Calculations on matlockite-type BaFCl [No. 129] with PET-OMat-S (machine-learned potential) yield a lowest optical phonon frequency at Γ (imaginary shown as negative) of 76.97 1/cm.

With LDA, we obtain for Pb₄SSeTe₂ [C2/m] a volumetric mass density of 8.470 g/cm³, a mean nearest-neighbour distance of 3.022 Å, a lattice parameter a of 14.44 Å, a lattice parameter b of 4.363 Å, a c lattice constant of 7.555 Å and a β angle of the conventional unit cell of 100.0 degrees.

Calculations on trigonal MgZnPI [No. 156] (under 8 GPa pressure) with PBE+D3 yield a V/N of 23.2 A^3/atom.

Calculations on a sheet of SnBiSbTe4 (+3% biaxial strain in its plane) with r2SCAN yield an energy difference ΔE with respect to the unstrained lattice of 13.06 meV atom⁻¹ and an average in-plane stress σ<sub>2D</sub> (+ tensile, − compressive) of 2.780 N/m.